Computed values

formula  space group  system  functional  remark  result
Mn at the symmetric Σ9 (221)[1-10] tilt GB in Ir (fcc)  -  substituting for Ir, 1.13 solute atoms per nm²  r²SCAN + Landauer transport  this method missed its lab check on pure metals' clean boundaries; what a magnetic solute adds depends strongly on the functional; may not be converged  AR_↑ 1.36 fΩ m²; spin-resolved specific resistance (spin down) 1.42 fΩ m²
amorphous In-Zn oxide (In:Zn = 1:3)  -  Zn atom (bonded to 4 O; 3.67 Å from the defect) at interstitial H (charge -1; as H on metal; nearest metals Zn at 1.8 Å, Zn at 1.9 Å, In at 2.1 Å, Zn at 2.9 Å and Zn at 3.0 Å)  r²SCAN  not checked against measurements; a learned potential made the glass; usually not the lowest form at this charge; without the cell's charged background, about 0.2 eV higher per unit of positive charge; with the core hole its sign may differ  initial-state Zn 1s core-level shift (CLS) from the mean Zn binding energy in the defect-free film 0.12 eV; ΔEB(Zn 1s, initial state) with respect to the same site in the defect-free cell 0.04 eV
SiO2 on pseudomorphic Si0.5Ge0.5(001) with the in-plane lattice constant of Si  -  Si dangling bond (backed by two Si and one Ge, a centre of the Pb family) with B in place of the Si near the interface, 0.9 Å into the Si0.5Ge0.5 from interface 1  r²SCAN  one site in one model; not checked against measurements  passivation reaction energy (negative if exothermic) exchanging atoms with α-rhombohedral B and Si (Fermi level at mid-gap of Si0.5Ge0.5) 0.09 eV
B4Ti3  Immm, no. 71  r2SCAN structure, axes a < b < c  HSE06  -  ballistic conductance per unit area across the (001) plane 0.363 ×10¹⁵ S/m²; ballistic conductance per unit area across the (100) plane 0.701 ×10¹⁵ S/m²; ballistic conductance per unit area across the (010) plane 0.398 ×10¹⁵ S/m²; ballistic conductance per unit area across the (110) plane 0.592 ×10¹⁵ S/m²; ballistic conductance per unit area across the (101) plane 0.690 ×10¹⁵ S/m²; ballistic conductance per unit area across the (011) plane 0.400 ×10¹⁵ S/m²
a 4-atom Mo cluster on monolayer WSe2  -  lowest form found, unreacted with the surface  HSE06+D3(BJ)//r²SCAN+rVV10  the same calculation in r2SCAN+rVV10 missed its lab check; rests on an intact structure that is metastable against reacting with the surface; the program warned about an electronic state  Eb/n relative to isolated adatoms (positive = attractive) 1.62 eV; Eb = (E_slab + n E_atom − E_cluster/slab)/n 2.63 eV; ΔE of fission into supported clusters of size 2 and 2 2.48 eV
beta-Ga2O3  -  Ge–vacancy defect pair (Ge_Ga–V_Ga), charge 0, spin 1, on the Ga site with 4 O at a mean 1.84 Å and the Ga site with 4 O at a mean 1.84 Å, about C2h symmetry, nucleus: Ga with 4 O at 1.83 to 1.86 Å, 4.28 Å from the atom with the most spin, mean of 2 alike  DD-PBE0 on HSE06 geometries  -  ⁶⁹Ga quadrupole coupling constant 15.4 MHz; spin density integrated over the atom's Voronoi cell 0.000 electrons
Si-N bond-breaking reaction in wet etching of silicon nitride by aqueous HF plus H3O⁺ (cluster model Si(NH2)F2-NHSiH3)  -  3 further explicit waters, etchant at 1 mol/L, its parts already together, associative path  ωB97M-V/SMD//B3LYP-D4  this method missed its lab check  electronic energy of the pre-reaction complex with respect to the separated reactants -49.5 kJ mol⁻¹; ΔE_elec of TS1 (Si–O formation, H transfer) vs. separated reactants -49.3 kJ mol⁻¹; electronic energy of INT1 (adduct) relative to the isolated reactants -94.0 kJ mol⁻¹; electronic energy of the second transition state (3 hydrogen transfers) with respect to the isolated reactants -91.2 kJ mol⁻¹; electronic energy ΔE of intermediate 2 (adduct) referenced to the free reactants -100.5 kJ mol⁻¹; ΔE(TS3, H transfer) relative to isolated reactants -89.7 kJ mol⁻¹
amorphous oxide with a metal composition of In:Ga:Zn = 4:1:1  -  O atom (bonded to 2 In, 1 Ga and 1 Zn; 3.84 Å from the defect) at an O vacancy holding two H (charge 0; as two H on metals; the missing O was bonded to 3 In and 1 Ga; nearest metals In at 2.2 Å, In at 2.2 Å, In at 2.2 Å, Ga at 2.3 Å and In at 3.1 Å)  r²SCAN  such values missed their lab check; a learned potential made the glass  NQCC C_Q for ¹⁷O -2.01 MHz; quadrupolar asymmetry parameter ηQ 0.56
a Ge dangling bond (backed by two Ge and one Si) near the interface of SiO2 on relaxed Si0.25Ge0.75(001)  -  0.5 Å into the Si0.25Ge0.75 from interface 2, total charge 0, reaction: Ge• + H2 → Ge-H + H  HISS + transition-state theory with a kT/h prefactor  one path at one site in one model; the released atom ends up bonded, not free; the same calculation in HSE06 missed its lab check  common logarithm of the zero-point-corrected back-reaction rate in s⁻¹ at 125 °C -1.8; common logarithm of the zero-point-corrected back-reaction rate in s⁻¹ at 400 °C 4.5
gas-phase dissociation Ru(PhEt)(dmbd) → Ru(dmbd) + PhEt  -  PhEt: ethylbenzene, dmbd: 2,3-dimethylbutadiene  ωB97M-V//ωB97X-D3(BJ)  not checked against measurements  energy required to break the bond at T = 0 K 3.13 eV
amorphous InGaZnO4 of low density (5.24 g/cm³)  -  O atom (bonded to 2 Ga and 2 Zn; 3.78 Å from the defect) at an O vacancy holding one H (charge -1; as H on metal; the missing O was bonded to 2 In and 2 Zn; nearest metals In at 1.7 Å, Zn at 1.8 Å, In at 2.1 Å, Zn at 2.3 Å and Ga at 3.4 Å)  HSE06 on r²SCAN geometries  such values missed their lab check; a learned potential made the glass; it may ionize in a larger cell; metals trap two of the electrons, and in HSE06 such forms are almost never as stable as charge +1  NQCC C_Q for ¹⁷O -3.15 MHz
elementary step SiHCH3* + * → CH3* + SiH* on Co(0001)  -  -  optB88-vdW//rev-vdW-DF2  not checked against measurements  reaction energy at infinite separation of the adsorbed species 0.50 eV
η2-CuAl  C2/m  axes b < c < a  r²SCAN + Boltzmann transport with electron-phonon scattering  this method missed its lab check on Hall coefficients for a constant mean free path  low-field ordinary Hall constant at 295 K, averaged over field directions (positive if hole-like) 0.746 ×10⁻¹⁰ m³/C; phonon-limited μH at 295 K (from directional averages) 16 cm2/V·s
reaction cyclo[C(CH2CH3)(O)CHCHCHCHCH]* → PhEt* + O* on Ru(0001)  -  PhEt: ethylbenzene  optB88-vdW//rev-vdW-DF2  not checked against measurements  reaction energy at infinite separation of the adsorbed species -1.33 eV
substrate-free ZrO2 film 6 cation layers thick, cut parallel to the (101) plane of the tetragonal P42/nmc crystal  -  indexed on a 3.6 × 3.6 × 5.2 Å cell, bare, doped with 1 Ti for Zr per 45 Å² cell, dopants in the outermost cation layer  r²SCAN+rVV10  not checked against measurements; the k-mesh can miss a band edge  ionisation energy at the face closer to the dopants 7.04 eV; E_vac − E_VBM at the far surface 7.15 eV; electron affinity of the surface near the dopants 3.46 eV; E_vac − E_CBM at the far surface 3.57 eV; calculated bandgap energy (counting any surface states) 3.58 eV
wurtzite AlN with Zr on 6.25% of the cation sites and compensating vacancies on 2.08% of the cation sites  -  stress-free, one quasi-random Al44Zr3N48 cell  LDA  the same calculation in r2SCAN+rVV10 missed its lab check  squared thickness-mode coupling factor k_t² 13.2 %